Simulation summary

crystal & space group & system & functional & remark & result \\
\hline
TlFe2AuI8 & C2/m & - & r2SCAN+U+rVV10 & - & quadrupole coupling size (Au) 176 MHz; highest NQR line (Au) 92.1 MHz \\
K$_2$AcIrO$_6$ & C2/m, #12 & - & r2SCAN meta-GGA & - & states at Fermi level with spin-orbit coupling 0.41 per eV per atom \\
Y$_2$ScN$_3$ & Immm, #71 & nitrogen vacancy defect (v$_{\mathrm{N}}$), 4j, frac. coords. 0.5 0 0.16 & DD-RSH-CAM & By its imaginary polar vibration the perfect crystal would distort at 0 K, and these numbers are for the undistorted form & transition level above valence band (+3/+2) 0.22 eV; transition level below conduction band (+3/+2) 0.81 eV \\
PaS$_2$Cl & Cmcm, #63 & - & r2SCAN+rVV10 shifted to the HSE06 gap & - & onset of direct absorption at 10 per μm 2.32 eV; direct absorption at 589 nm 9.8 per μm \\